Simulation summary

Ti substituting for Si at the (211) twin boundary in C11b WSi2, one solute atom per 0.85 nm²
functional: RPBE
remark: not checked against measurements
segregation energy at the most stable site, relative to a substitutional site in bulk WSi$_{2}$ (negative = favorable segregation): -2.21 eV

free-standing (100) film of 6 cation layers cut from body-centred tetragonal (P42/mnm) GaN, 2×1 slab supercell, top and bottom each binding 2 HF per 35 Å² cell, (hkl) in the 5.5 × 5.5 × 3.2 Å setting
functional: r2SCAN on r2SCAN+rVV10 geometries
remark: not checked against measurements; sensitive to the arrangement of H
abs. face-to-face vacuum-level offset: 0.00 eV